Pd2AsTe in P2_1/c by OFR2 => electronic DOS in a window of about ±0.4 eV centered on the Fermi energy 0.484 states/eV per atom
indium aluminum nitride (In3AlN4) in P3m1, In-site Zn (ZnIn) (site 1 of 6), 1 in 18 by PET-OMat-S (machine-learned potential) => energy of substitution 0.67 eV
intermetallic Ag4Cu in Cmcm by SOGGA => electronic DOS in a window of about ±0.2 eV centered on the Fermi energy 0.268 states/eV per atom
double perovskite TaAlSr2O6, Al-site Cr (CrAl), 1 in 4 by HSE (remark: doubtful: it includes the strain energy of another functional's geometry) => energy of substitution 2.03 eV
copper bismuth hafnium sulfide (CuBiHfS4) in Imma, Hf-site Ti (TiHf), 1 in 4 by r²SCAN => energy of substitution 0.97 eV
NiAs-type TiSe in P6_3/mmc, Ti-site Nb (NbTi), 1 in 18 by HISS (remark: doubtful: the k-mesh, or the interpolation on it, may be too coarse) => electronic DOS in a window of about ±0.4 eV centered on the Fermi energy 0.401 states/eV per atom
hafnium zirconium tantalum nitride (Hf3Zr2TaN6) in P3m1 by MACE-MPA-0 (machine-learned potential) => bulk modulus K 264 GPa
intermetallic PtPd8Zn2(100) surface in C2/m, 6.7 Å film by DFT-LDA => electronic DOS in a window of about ±0.2 eV centered on the Fermi energy 1.175 states/eV per atom
Co2Ni3PtCu8 in C2 by r²SCAN (remark: doubtful: it includes the strain energy of another functional's geometry) => formation energy per atom 0.06 eV/atom
lithium silver bismuth selenide (LiAgBi2Se4) in P2/m by r²SCAN => length of lattice vector a 7.055 Å, unit cell dimension b 4.148 Å, lattice parameter c 7.174 Å
Cd3MgSeTe3 in P3m1 by r2SCAN+D4 => electron band mass 0.14 m_e
Be4SO3 in Imma by SevenNet-0 (machine-learned potential) (remark: doubtful: the cell and its end members may not have kept one structure) => enthalpy of mixing ΔH_mix from the P42/mnm end members BeO and BeS 237.2 meV atom⁻¹